First-principles data

When Al_Hf in m-HfO2 (charge +1, spin 1, about C1 symmetry, nucleus: O with 3 Hf at 2.14 to 2.20 Å, 2.6 Å from the atom with the most spin) is calculated with HSE06 (remark: a lower, rearranged state exists), the principal ¹⁷O hyperfine value (smallest in size) is 33.6 MHz, the principal ¹⁷O hyperfine value (middle in size) is 34.2 MHz, the principal ¹⁷O hyperfine value (largest in size) is -143 MHz and the core-polarization part of the isotropic ¹⁷O hyperfine coupling is 50.5 MHz.

We ran r2SCAN+rVV10//rev-vdW-DF2 on CH2C(O)CHCCH_ads on molybdenum (110) (remark: the same calculation in rev-vdW-DF2 missed its lab check) and found that its formation energy (against CH4(g), H2O(g) and H2(g)) is 3.35 eV.